Computed values

Cs2CaEuCl6 (cesium calcium europium chloride) (#225) was studied in r²SCAN+rVV10 (remark: the magnetic order is undecided), where its largest atomic moment equals 6.84 μB, its magnetisation equals 0.25 T and its lead of parallel spins over the best other order equals 0.0 meV per magnetic atom.
Experimentally, SrTa2O6 (phase not stated) has a band gap of 4.4 eV (powder). SrTa2O6 (strontium tantalum oxide) (#12) was studied in GGA-PBE, where its calculated band gap equals 4.2 eV.
Within r²SCAN, GdPtCu3Be (R3m) is found to have a magnetic moment of 0.0 μB per atom.
VMnB (vanadium manganese boride) (#189) was studied in GGA-PBE, where its shear modulus equals 199.7 GPa and its Young's modulus equals 485 GPa.
Within r²SCAN+U, AsCo2CrO6 (#146) is found to have a largest atomic moment of 2.57 μB, a magnetisation of 0.35 T and a lead of parallel spins over the best other order of -44 meV per magnetic atom.
Ba2AgTaO6 (barium silver tantalum oxide) (#139) was studied in r²SCAN, where its formation energy equals -2.4 eV per atom.
FePd2Cu2Be5 (P4/mmm) was studied in r²SCAN, where its volume equals 10 Å³ per atom.
Within r²SCAN, F2O3Th2 (#65) is found to have a magnetic moment of 0.0 μB per atom.
CuF2O2Sr2 (#139) was studied in r²SCAN, where its shear modulus equals 52.3 GPa and its Young's modulus equals 134 GPa.
Within r²SCAN, EuTa2O6 (P-31m) is found to have a formation energy of -3.2 eV per atom.
Within r²SCAN, Hg2RhTaO6 (mercury rhodium tantalum oxide) (#148) is found to have a magnetic moment of 0.0 μB per atom.
Within HSE, CaFI (#129) is found to have a calculated least direct gap of 5.35 eV.
FeRhO3 (R3m) was studied in r²SCAN+U, where its density equals 6.39 g/cm³ and its energy above competing phases equals 29 meV/atom.
CoRuP (cobalt ruthenium phosphide) (#189) was studied in r²SCAN, where its magnetic moment equals 0.5 μB per atom.
Within HSE, HfSnCl6 (hafnium tin chloride) (#149) is found to have a calculated least direct gap of 4.24 eV.
Within r²SCAN, O2S2Sc2Ti (#194) is found to have a formation energy of -2.8 eV per atom.
Within HSEsol, BrCl3Ge2Y4 (#6) is found to have a magnetic moment of 0.0 μB per atom.
Within an independent-particle absorption spectrum (r²SCAN+rVV10, shifted to HSE06's gap), CsAu3S2 (cesium gold sulfide) (#164) (gap: HSE06, wavelength: 1550, thickness: 500) is found to have a calculated height of the onset of absorption above the band gap of 0.09 eV, a refractive index at 1550 nm of 2.46 and a birefringence at 1550 nm of 0.237.
Within r²SCAN+rVV10, CsPt2Se3 (cesium platinum selenide) (#166) is found to have a volume of 28 Å³ per atom.
Within GGA-PBE, Ta2NbB4 (Immm) is found to have a formation energy of -0.8 eV per atom.
Within r²SCAN+U, K3V4F13 (potassium vanadium fluoride) (#139) is found to have a largest atomic moment of 2.20 μB, a magnetisation of 0.00 T and a lead of parallel spins over the best other order of -20 meV per magnetic atom.
Measurements on FFeO (rutile, P42/mnm) find a density of 4.53 g/cm³ (directly observed density). FFeO (#61) was studied in r²SCAN+U, where its density equals 4.30 g/cm³ and its energy above competing phases equals 55 meV/atom.
Within r²SCAN, Rh2CoGe (rhodium cobalt germanide) (#139) is found to have a magnetic moment of 0.7 μB per atom.
KCrF5 (potassium chromium fluoride) (#15) was studied in r²SCAN+U, where its volume equals 14 Å³ per atom.
SrCaNb2O6 (strontium calcium niobium oxide) (#26) was studied in r²SCAN, where its volume equals 13 Å³ per atom.
Within r²SCAN, Cs2NaLaAs2 (P3m1) is found to have a magnetic moment of 0.0 μB per atom.
Within r²SCAN+rVV10, CsCl2F (P4/mmm) is found to have a formation energy of -1.6 eV per atom.
Pb2MnTcO6 (Fm-3m) was studied in r²SCAN+rVV10, where its formation energy equals -1.6 eV per atom.
Within DD-RSH-CAM with spin-orbit coupling, ZnAl3TiN5 (zinc aluminum titanium nitride) (#160) is found to have a calculated excess of the least direct gap over the band gap by DD-RSH-CAM of 0.36 eV.
Within r²SCAN, BaAl4Te7 (barium aluminum telluride) (#31) is found to have an electronic permittivity by r2SCAN of 6.91.
Au2SnBi intermetallic (#187) was studied in r²SCAN, where its bulk modulus equals 84 GPa.
MnFeAlSn intermetallic (#119) was studied in r²SCAN, where its magnetic moment equals 0.0 μB per atom.